Calculated properties

## cubic Ti3Si (space group Pm-3n)
PBE results
magnetic moment: 0.00 μB/atom

## Au3PSe (space group R3m)
rev-vdW-DF2 results
magnetic moment: 0.00 μB/atom

## WNi6Be (space group P4/mmm)
r2SCAN results
magnetic moment: 0.00 μB/atom

## NaAlF4 (space group Cmcm)
PBE0 results
magnetic moment: 0.00 μB/atom

## Li3Mo2N4 (space group R-3m)
r2SCAN results
magnetic moment: 0.00 μB/atom

## tetragonal MgMn3CoNi3 (space group P4mm)
r2SCAN results
magnetic moment: 1.76 μB/atom

## orthorhombic Rb2CuI3 (space group Pnma)
HSEsol results
magnetic moment: 0.00 μB/atom

## hexagonal BaZnOTe (space group P6_3mc)
HSEsol results
magnetic moment: 0.00 μB/atom

## rhombohedral BaPd2Zn (space group R-3m)
r2SCAN results
magnetic moment: 0.00 μB/atom

## monoclinic Hf5V2O13 (space group Cm)
PBE results
magnetic moment: 0.01 μB/atom

## NiPdGe2 (space group Pmn21)
r2SCAN results
magnetic moment: 0.00 μB/atom

## EuIrAl3 (space group I4mm)
r2SCAN results
magnetic moment: 0.00 μB/atom

## monoclinic Ba2Cu2ThSe5 (space group C2/m)
r2SCAN+rVV10 results
magnetic moment: 0.00 μB/atom

## orthorhombic DyReB2 (space group Pnma)
PBE results
remark: 4f moments left out
magnetic moment: 0.00 μB/atom

## hexagonal ReRu2B5 (space group P-6m2)
r2SCAN results
magnetic moment: 0.00 μB/atom

## K2CuAlP2 (space group Ibam)
r2SCAN results
magnetic moment: 0.00 μB/atom